Compound	Symmetry	System	Method	Result
wurtzite ZnO	No. 186	Cu-N pair (CuZn–NO), S = 1/2 center, net charge -1, symmetry ~C3v	PBEsol on HSE06 geometries	net spin on all the Cu atoms 0.52 electrons; net spin on all the N atoms 0.26 electrons; net spin on all the O atoms 0.16 electrons; net spin on all the Zn atoms 0.06 electrons
baddeleyite-type HfO2	-	Sn-Cu pair (Sn_Hf–Cu_i), defect charge +2, electron spin 1/2, point symmetry ~C1	DD-PBE0 on HSE06 geometries	net spin on all the Cu atoms 0.63 electrons; net spin on all the Hf atoms 0.00 electrons; net spin on all the O atoms 0.38 electrons; net spin on all the Sn atoms 0.00 electrons